Q: What does HSE06 give for Pd4In3Sn3 (Pm)?
A: The density of electronic states g(E) within roughly 0.4 eV on either side of the Fermi level is 0.303 states/eV per atom.

Task: estimate the r2SCAN result for HgPb3S3Se (R3m).
Answer: mh* (harmonic average over directions) 0.568 m0

Task: estimate the PET-OMat-S (machine-learned potential) result for TiRuAs (P-62m).
Answer: C44 60.74 GPa, νH 0.331, longitudinal acoustic velocity (polycrystalline average) 5.867 km s⁻¹, polycrystalline shear wave velocity 2.949 km s⁻¹ and elastic Debye temperature θD 397.9 K

Task: estimate the PET-MAD-S 1.6 (machine-learned potential) result for SrLa2Al2Ge4 (P1) (P1 order).
Answer: polycrystalline shear modulus in the Voigt-Reuss-Hill approximation 29.51 GPa, aggregate Young's modulus Y (VRH) 76.10 GPa, ω_max(Γ) of the simulation cell 305.1 cm^-1, energy per atom referenced to the Cm atomic arrangement -7.169 meV/atom, νH 0.289 and longitudinal acoustic velocity (polycrystalline average) 4.240 km s⁻¹